Simulation summary

HSE06 gives orthorhombic La2CuInSe4 (Cmcm) a calculated E_gap of 1.36 eV.
r2SCAN+rVV10 predicts that monoclinic TlRe3Br10 (C2/m) has a calculated E_gap of 0.84 eV.
HSE06 gives Rb2PbHgF6 (Fm-3m) a calculated E_gap of 3.35 eV.
HSE06 predicts that monoclinic MgNiF5 (C2/c) has a calculated E_gap of 3.36 eV.